compound	symmetry	method	min. internuclear distance [Å]
BaCF	C2/m, #12	HSE06 hybrid DFT	1.250
Sn2BiSbTe5	Cm, #8	r2SCAN meta-GGA	2.858
TlSbF6	C2/m, #12	DFT (PBEsol)	1.906
BaTeO4	P21/c, #14	HSE06 hybrid DFT	1.844
YSeO3F	P21/m	HSE06 hybrid DFT	1.660
CsMoO3	P21/m	r2SCAN meta-GGA	1.737
Hf2CoNi6	C2/m	r2SCAN meta-GGA	2.322
Ag2PdO2	C2/m, #12	HSE06 hybrid DFT	2.004
MgCoZn12	C2/m, #12	r2SCAN meta-GGA	2.545
ZrVS4	Pc, #7	r2SCAN meta-GGA	2.281
Y2Se3	C2/c, #15	HSE06 hybrid DFT	2.808
Fe4B3	C2/c, #15	DFT (PBEsol)	1.816
Zr2Ta3Si4	P21/c	r2SCAN meta-GGA	2.415
La6Te3SeS2	C2/m	r2SCAN meta-GGA	2.938
FeCo2	C2/m	DFT (PBEsol)	2.379
Sr5N2S2	C2/m, #12	HSE06 hybrid DFT	2.494